Computed values

[HSE06] polar orthorhombic (Pca21) ZrO2 with Ta on 12.5% of the cation sites and compensating vacancies on 3.12% of the cation sites, stress-free, one quasi-random Zr27Ta4O64 cell, single domain, axis 1 the long one and 3 along the polarization as counted from fluorite (remark: not checked against measurements): piezoelectric tensor element e33 = -1.85 C m⁻², piezoelectric tensor element e31 = -2.48 C m⁻², piezoelectric tensor element e32 = -1.90 C m⁻², piezoelectric tensor element e15 = -0.31 C m⁻², piezoelectric tensor element e24 = 0.84 C m⁻²
[r²SCAN] NiAl (space group Pm-3m), free-standing 0.61 nm diameter [110] nanowire, 10 atoms per repeat, as Al5Ni5: N_broken/N_bulk for bonds no longer than 2.97 Å in the ideal cut = 43 %, fraction of undercoordinated atoms in the ideal bulk-cut structure = 100 %
[TASK] O vacancy with added 2 H near the interface of nitrided SiO2 on the polar faces of 4H-SiC, 0.9 Å into the amorphous SiO2 from interface 1, the Si face, (0001), of 4H-SiC against nitrided SiO2 (remark: one site in one model; a metastable level in HSE06; the same calculation in HSE06 missed its lab check): position of the +2/+1 charge transition level relative to the valence-band maximum of 4H-SiC = 1.23 eV
[r2SCAN+rVV10//rev-vdW-DF2] NiSi (100) surface (space group Pnma), outer planes as cut: Si/Ni/Ni/Si at depths of 0.0/0.9/1.0/1.9 Å, axes: 5.2 × 3.4 × 5.6 Å (remark: not checked against measurements): work function φ = 4.99 eV [expt.: NiSi (Pnma): work function = 4.7 eV]
[r²SCAN] Σ53 (720)[001] symmetric tilt grain boundary in diamond-cubic Si (remark: not checked against measurements): σGB (grain boundary energy) = 0.620 J m-2, volume expansion per unit grain boundary area = 0.11 Å
[LAK] Hf2Ga3 (space group Fdd2), r2SCAN structure, axes c < a < b: ballistic-limit conductance per cross-sectional area, current crossing the (111) plane = 0.455 ×10¹⁵ S/m²
[ωB97M-V//ωB97X-D3(BJ)] gas-phase dissociative ionization e⁻ + MoCp2Me → MoCpMe + Cp⁺ + 2 e⁻ (remark: not checked against measurements): thermodynamic threshold energy at 0 K = 12.51 eV
[optB88-vdW//PBE0-D3(BJ)] gas-phase reaction Nb((CH3)3CN)(N(CH3)2)3 → Nb((CH3)3CN)(CH3NCH2)(N(CH3)2) + HN(CH3)2 (remark: not checked against measurements): ΔrH(298 K) = 228.9 kJ/mol
[r²SCAN] Pt (space group Fm-3m), cleavage through a sheet of interstitial H in the (111) plane, 3.72 H per nm² or 1 per 4 primitive cells of the plane, neutral cell, cut between atomic planes 2.27 Å apart (remark: a lower, probably false magnetic state was set aside): E_seg per H atom (bulk → relaxed cleavage surface, negative values weaken cohesion) = -1.19 eV, relative change in relaxed W_sep vs. the pure crystal = -20.8 %
[LAK on r2SCAN geometries] a-In–Ga–Zn–O with cation ratio In:Ga:Zn = 10:1:1, In atom (bonded to 6 O at 2.14 to 2.25 Å), pristine, quenched model 4 (remark: such values missed their lab check, which had only other elements; a learned potential made the glass): C_Q(¹¹⁵In) = 143 MHz
[PW6B95-D3(BJ)//ωB97X-D3(BJ)] gas-phase conversion of RhCl(PF3)2 to Rh(SiH3)(PF3)2 via silylation by SiH4 with release of HCl (remark: not checked against measurements; the saddle lies below the separated products): H(TS) − H(separated reactants) at 298 K on the singlet (S = 0) surface = 7.3 kJ/mol
[rev-vdW-DF2] Nb_Sc in Al3Sc(111) (Al/Sc-terminated, site depth 4.9 Å): signed vertical distance of Nb above the clean slab's top atoms = -4.94 Å, off-center displacement of Nb = 0.02 Å, Nb–Al NN distance = 2.87 Å, Bader charge on Nb = -0.19 e, greatest distance moved by a host atom = 0.06 Å
[rev-vdW-DF2] subsurface O_i in Al3Ti(110) (Al termination), O coverage 10.0 atoms/nm² (7 per cell), most weakly bound atom at its most stable site 2.15–5 Å below the surface, the rest staying adsorbed (remark: the layer reconstructs the surface, and other reconstructions may be lower): lowest of the three vibrational frequencies of O (host atoms fixed) = 341 cm⁻¹, middle of three vibrational eigenfrequencies with only the O atom free to move = 365 cm⁻¹, highest of the three O normal-mode frequencies in a rigid host = 426 cm⁻¹
[rev-vdW-DF2//r2SCAN+rVV10] bare Ru(0001), reaction RuO4 → RuO4* (between the inhibitors) at a full inhibitor layer of CF3COOH (bound by CF3COOH → C2O2F3* + ½ H2; 6.3 per nm²), 1.57 nm² cell (remark: not checked against measurements; the inhibitors move aside, over an unknown barrier): reaction energy from the separated reactants to the adsorbed products = -1.76 eV
[r2SCAN+rVV10] a shorted capacitor of tetragonal (P4mm) PbZr0.5Ti0.5O3 (001) between NiO2-ended LaNiO3(001) electrodes, 17 cation planes thick, ending in PbO, ordered alloy, cubic perovskite LaNiO3 strained to fit the film, abrupt single-domain model (remark: not checked against measurements; the electrode is strained by up to 5.1%; sensitive to spin; carriers spilled into the film in r2SCAN+rVV10, so barriers and fields reflect a pinned band edge, not the interface): electric field in the film perpendicular to the interfaces (positive in the polarisation direction) = -4.3 MV/cm
[transition-state theory on r2SCAN+rVV10] amorphous Si3N4 with 4.3 NH2 and 4.3 NH per 100 Å² of surface, reaction N-H* + MoCl5 → N-MoCl4* + HCl at a full inhibitor layer of 2,2,6,6-tetramethyl-3,5-heptanedione (enol) (bound by Hthd + NH2* → C11H19O2* + NH3; 1.7 per nm²), 1.16 nm² supercell, gas pressure 10 Pa (remark: not checked against measurements; a higher saddle may lie on the way; from a constrained structure, not a true saddle; its edge-sharing tetrahedra may be unusually reactive; its electronic state is in doubt; one patch of a glass that a learned potential made; the slab has a lower form; with estimated vibrations): Arrhenius activation energy of the reaction from the adsorbed state at 400 °C = 1.66 eV, base-10 logarithm of the Arrhenius A factor for reaction from the adsorbed precursor state in s⁻¹ at 400 °C = 10.5, log k (base 10, k in s⁻¹) for the surface reaction from the adsorbed state at 400 °C = -1.9